Simulation summary

At the r2SCAN meta-GGA level, Sc diffusion along the Σ11 (113)[1-10] symmetric tilt grain boundary in fcc Rh (remark: this method missed its lab check) shows a diffusion barrier of the Sc_RhV_Rh pair along [1-10] of 1.65 eV and a diffusion barrier of the Sc_RhV_Rh pair along [33-2] of 2.38 eV.
At the RPBE level, diffusion of Sc along the coincidence interface between Rh(111) and Ti-terminated TiN(111) (domain-matched at 16:13 surface unit cells, 13.9° twist, TiN carrying strains of -0.4% and -0.4%) (remark: the same calculation in r2SCAN missed its lab check; an idealized interface; metastable, as the host can rebuild around the defect) shows a diffusion barrier of the Sc_RhV_Rh pair along [-101] of 1.69 eV and a diffusion barrier of the Sc_RhV_Rh pair along [1-21] of 1.69 eV.